DFT results

compound; symmetry; system; theory; remark; result
the gas-phase dissociation SiMe3(NHtBu)⁺ → SiMe2(NHtBu)⁺ + CH3; -; -; ωB97M-V//ωB97X-D3(BJ); not checked against measurements; ΔE of dissociation at 0 K 1.40 eV
gaseous ReO(NH2); -; name: amidooxorhenium; ωB97M-V without VV10//ωB97X-D3(BJ); not checked against measurements; average static electronic dipole polarizability 9.23 Å3
cubic Y2O3; Ia-3, No. 206; point defect Ce_Y, Wyckoff 8a site, 6-fold coordinated by O, mean neighbour distance 2.28 Å; G0W0@r2SCAN + r2SCAN relaxation energies; "less sure for a partly filled d or f shell; the host's gap may be too narrow; not converged with the cell's size; not checked against measurements"; transition level ε(0/+) measured from the VBM 3.39 eV
amorphous In-Ga-Zn oxide (In:Ga:Zn = 2:1:1); -; "O atom (bonded to 3 In and 1 Ga; to 2 In, 1 Ga and 1 Zn without the defect; 2.55 Å from the defect) at an O vacancy holding two H (charge 0; as two H on metals; the missing O was bonded to 3 In and 1 Zn; nearest metals In at 2.0 Å, In at 2.2 Å, In at 2.3 Å, Zn at 3.1 Å and Ga at 3.6 Å)"; LAK on r2SCAN geometries; "such values missed their lab check; a learned potential made the glass"; ¹⁷O quadrupole coupling constant (C_Q) 2.23 MHz
AlSb; F-43m, No. 216; point defect Cu_i, growth conditions chosen to minimise the dopant's formation energy, Cu chemical potential -0.11 eV referenced to the element; r2SCAN+rVV10 with HSE06 band edges; "a lower state may be missing; the guest may have taken a host atom's site; not checked against measurements"; formation energy at the VBM for charge state -1 3.17 eV
CH2CHCH2 adsorbed on Ir(211) already carrying 3.7 O adatoms per square nanometre; -; simulation cell of 1.09 nm² in the surface plane; rev-vdW-DF2; this method missed its lab check on clean surfaces; "formation energy w.r.t. CH4(g) + H2(g) 1.65 eV; adsorption energy difference from the bare surface (positive if weaker) 0.86 eV"
antipolar orthorhombic (Pbca) ZrO2; -; clamped to the polar phase's (111) plane at -2% biaxial strain, in its own lowest orientation; LDA; not checked against measurements; computed band gap Eg 3.87 eV
gas-phase reaction BMe2(SH) → BMe2 + SH; -; -; a collision-limit estimate on ωB97M-V//PBE0-D3(BJ); not checked against measurements; "log10 k∞ (s⁻¹), upper bound, 200 °C -32.6; log10 k∞ (s⁻¹), upper bound, 300 °C -23.7; log10 k∞ (s⁻¹), upper bound, 400 °C -17.4"
oxygen–mercury neutral-atom pair in isolation; -; lowest-energy state found, with respect to the isolated atoms; scalar-relativistic Hartree-Fock; not checked against measurements; "interaction energy ΔE_int at 1.1 Å 44.32 eV; interaction energy ΔE_int at 1.2 Å 27.46 eV; interaction energy ΔE_int at 1.3 Å 17.04 eV; interaction energy ΔE_int at 1.4 Å 10.71 eV; interaction energy ΔE_int at 1.5 Å 6.956 eV; interaction energy ΔE_int at 1.6 Å 4.593 eV"
amorphous 1:1:2 indium-gallium-zinc oxide; -; "H atom (neighbours Ga at 1.66 Å (which has 4 O), In at 2.17 Å (4 O); nearest O at 2.38 and 2.51 Å) at an O vacancy holding one H (charge 0; as H on metal; the missing O was bonded to 2 Ga and 1 Zn; nearest metals Ga at 1.9 Å, Zn at 2.5 Å, Ga at 2.7 Å, Zn at 3.1 Å and Zn at 3.2 Å)"; LAK on r2SCAN geometries; "a learned potential made the glass; this form is never the stable one in HSE06"; atomic s spin population ρs in the PAW sphere 0.005 electrons
gaseous SiH(CF3); -; name: hydrido(trifluoromethyl)silicon; PBE0-D3(BJ)//ωB97X-D3(BJ); not checked against measurements; "IE_v 9.89 eV; AIE 9.33 eV; VEA 1.76 eV; E(neutral) − E(anion) at the anion's equilibrium geometry 1.97 eV"
reaction CF3CF2CHF2(g) + e⁻ → CHF2CFCF3⁻(g) + F(g); -; parent molecule: 1,1,1,2,2,3,3-heptafluoropropane; ωB97M-V//ωB97X-D3(BJ); not checked against measurements; 0 K thermochemical threshold energy 2.62 eV
solid ZnF2; P42/mnm; etch reaction ZnF2(s) + 2 HNMe2(g) → Zn(NMe2)2(g) + 2 HF(g); ωB97M-V//r2SCAN+rVV10; only r2SCAN+rVV10 has a lab check's verdict; overall reaction energy, normalized per atom removed 3.99 eV
H/Si(100)-(2×1) with H-Si-Si-H dimers; -; "etch step (*O)2(*SiH)SiF + HF(g) + H2O(g) → (*O)(*SiH)SiF2 + *OH + H2O(g) (HF breaking the Si-O back bond, with H2O as the proton's relay; O inserted in two of its back bonds), periodic slab with a lateral area of 1.18 nm²"; transition-state theory on HSE06-D3(BJ)//r2SCAN+rVV10 with a ωB97M-V cluster correction; r2SCAN+rVV10 missed its lab check on barriers; "log₁₀ of the surface reaction rate constant k (s⁻¹) from the adsorbed state at 25 °C -0.9; log₁₀ of the surface reaction rate constant k (s⁻¹) from the adsorbed state at 250 °C 4.4; log₁₀ of the surface reaction rate constant k (s⁻¹) from the adsorbed state at 600 °C 7.1"
rhombohedral perovskite LaAlO3; -; N_O–V_La complex, C1 geometry, q = +2; PBEsol at r2SCAN's lattice; "the structure may be metastable in r2SCAN; further local modes may be missing"; mean N–O distance (defect N to 2 O neighbours) 1.296 Å
reactant complex (RC) of the oxidative addition Rh(CH2CHCH2)(CO)(g) + NH3(g) → RhH(CH2CHCH2)(NH2)(CO)(g); -; calculated as a singlet; r2SCAN-D4//ωB97X-D3(BJ); not checked against measurements; enthalpy change from the free reactants at 298 K -123.5 kJ mol⁻¹
[Fe(H2O)6]³⁺(aq) + C2H2O2S²⁻(aq) ⇌ [Fe(C2H2O2S)(H2O)4]⁺(aq) + 2 H2O; -; ligand, in any protonation state: thioglycolate; PBE0-D3(BJ)/SMD//B3LYP-D4 with 12 explicit outer waters; "the same calculation in ωB97M-V/SMD missed its lab check; the method's mean absolute error on like measurements is 2.2 log units; a ligand is largely a radical, so the oxidation state is only formal"; log10 of the stability constant at 25 °C 18.6
w-GaN with 12.5% Zr and 4.17% compensating vacancies on the cation sublattice; -; fully relaxed, single Ga40Zr6N48 SQS, single domain; r²SCAN; not checked against measurements; "C11 299 GPa; C12 128 GPa; C13 99 GPa; C33 283 GPa; C44 82 GPa"
F on O's site in amorphous In-Ga-Zn oxide (In:Ga:Zn = 5:1:6); -; at an O site originally bonded to Zn at 2.02 Å, Zn at 2.03 Å, In at 2.17 Å, In at 2.19 Å; DD-PBE0; "a learned potential made the glass; not checked against measurements; one site in one model"; "energy change on filling the oxygen vacancy from ½F2 (charge 0 before and +1 after, Fermi level at the conduction band edge, negative if favourable) -4.39 eV; energy change on filling the oxygen vacancy from ½F2 (charge +2 before and +1 after, Fermi level at the conduction band edge, negative if favourable) -4.43 eV"
α-cristobalite SiO2(101) with 4.9 single silanols per nm²; -; "N atom (in C12H31AlN3; bonded to 2 C and Al; accepting an H bond from O) of reacted Al(NEt2)3 (turned into C12H31AlN3 (with H from the slab, on O)), coverage 0.61 per nm²"; HSE06 ΔSCF on r2SCAN+rVV10 geometries; "not checked against measurements; other products may be lower"; core-level N 1s binding-energy shift (relative to N bonded to 2 C and Al in gaseous Al(NEt2)3) 0.49 eV
w-AlN; -; point defect B_N; DD-RSH-CAM; -; PL FWHM (300 K, hole capture, initial charge -1) 0.57 eV
intermediate of the gas-phase ligand exchange Ni(CH2CHCH2)Cp + Al(CH3)3 → Ni(CH2CHCH2)(CH3) + Al(CH3)2Cp; -; spin singlet, original and newly formed bonds coexisting; ωB97X-D3(BJ); -; "Ni–C distance (bond broken in the reaction) 2.21 Å; Mayer bond order of the Ni–C bond broken in the reaction 0.82; Al–C distance (bond broken in the reaction) 2.13 Å; Mayer bond order of the Al–C bond broken in the reaction 0.53; d(Ni–C) for the bond formed by the reaction 2.03 Å; Ni-C MBO (bond formed on reaction) 0.68"
the Al adatom on Al/Lu-terminated C15 Al2Lu(110); -; ideal cut, lowest-energy termination; r²SCAN; "not checked against measurements; uses lower magnetic states in which it wasn't relaxed; a lower electronic state may exist; this ideal face wouldn't be stable in equilibrium"; "effective attempt frequency ν* (Vineyard) for migration along [-110] 47 THz; imaginary frequency at the top of the migration barrier along [-110], given as a positive number 3.2 THz"
Cr(CO)6 adsorbed on amorphous HfO2 with 6.7 OH per nm²; -; coverage 0.84 per nm², intact; rev-vdW-DF2//r2SCAN+rVV10; "not checked against measurements; one small patch, and a learned potential made the glass"; E_ads (negative for stable adsorption) -0.57 eV
the gas-phase ion-pair formation e⁻ + GeMe(OH) → Ge(OH)⁺ + CH3⁻ + e⁻; -; -; B2GP-PLYP-D3(BJ)//ωB97X-D3(BJ); not checked against measurements; 0 K thermochemical threshold energy 9.60 eV
polar orthorhombic (Pca21) ZrO2 with Mg on 3.12% of the cation sites and compensating vacancies on 1.56% of the O sites; -; clamped to the polar phase's (111) plane at +3% biaxial strain, in its own lowest orientation, one quasi-random Zr31MgO63 cell; PBEsol; "not checked against measurements; the polar phase is strongly distorted; the best-oriented polar phase is strongly distorted"; energy relative to the polar orthorhombic Pca2_1 film 0.0 meV per formula unit
bare (110) face of molybdenum; -; "reaction MoO2Br2 → MoO2Br* + Br* at a full inhibitor layer of bis(dimethylamino)dimethylsilane (bound by SiMe2(NMe2)2 → SiC6H17N2* + ½ H2; 2.0 per nm²), surface cell area 1.54 nm², p = 10 Pa"; transition-state theory on optB88-vdW//r2SCAN+rVV10; "not checked against measurements; from a constrained structure, not a true saddle; the adsorbed precursor is ionized, so this holds only at about one per cell; the inhibitors move aside, over an unknown barrier; the rate leaves out the wait in a deeper state, so may be far too fast; the top may be a constrained point on the way into the layer; with estimated vibrations"; "Arrhenius Ea of the reaction from the adsorbed state at 400 °C 0.31 eV; log10 k_fwd (k_fwd in s⁻¹, adsorbed reactant) at 400 °C 10.1"
a-GaZnO (Ga:Zn = 1:5); -; "H atom (neighbours Zn at 1.82 Å (which has 2 O), Zn at 1.83 Å (3 O), Zn at 1.86 Å (3 O); nearest O at 2.83 and 2.91 Å) at an O vacancy holding one H (charge 0; as H on metal; the missing O was bonded to 4 Zn; nearest metals Zn at 1.8 Å, Zn at 1.8 Å, Zn at 2.2 Å, Zn at 2.7 Å and Zn at 3.3 Å)"; r²SCAN; "a learned potential made the glass; it may ionize in a larger cell; this form is never the stable one in HSE06"; atomic s spin population ρs in the PAW sphere 0.003 electrons
Al(C2H5)3I* + ScI2* -> Al(C2H5)2I* + Sc(C2H5)I2* on Al/Sc-terminated Al3Sc (111); -; -; rev-vdW-DF2; "this method puts whole depositions too far uphill; an adsorbate has partly split"; ΔrE for separately adsorbed species -0.90 eV
NiSi; Pnma, No. 62; vacancy-assisted Cu migration, Ni sublattice, paired with V_Ni, lattice parameters b < a < c; r²SCAN; this method missed its lab check; activation energy of diffusion at a fixed vacancy concentration 2.30 eV
single molybdenum atom on the (110) face of copper; -; -; transition-state theory on PBEsol with r2SCAN+rVV10's prefactor; "the same calculation in r2SCAN+rVV10 missed its lab check on barriers; the adatom is metastable, as it's lower once it enters or rearranges the surface; functionals disagree on its spin"; "surface-diffusion hop rate per path, lowest-barrier direction, 25 °C 1.2e+09 s⁻¹; surface-diffusion hop rate per path, lowest-barrier direction, 100 °C 5.2e+09 s⁻¹; surface-diffusion hop rate per path, lowest-barrier direction, 250 °C 2.7e+10 s⁻¹; surface-diffusion hop rate per path, lowest-barrier direction, 400 °C 6.6e+10 s⁻¹"
gas-phase dissociative electron attachment e⁻ + GaMe2(NiPr2) → GaMe(NiPr2)⁻ + CH3; -; -; B2GP-PLYP-D3(BJ)//ωB97X-D3(BJ); not checked against measurements; 0 K thermochemical threshold energy 2.03 eV